Crystal	System	Functional	Shortest manganese-aluminum distance [Å]	Shortest manganese-nickel distance [Å]	net Bader charge of the Mn solute atom [e]	Increase in normal expansion over the pure, solute-free grain boundary [Å]	Local magnetic moment on the Mn solute [Bohr magnetons]
symmetric Σ7 (321)[-111] tilt grain boundary in NiAl (CsCl structure) decorated with Mn on Ni sites	number of solute atoms per unit GB area = 3.26 nm⁻²	DFT-r2SCAN	2.49	2.58	-0.27	0.10	3.47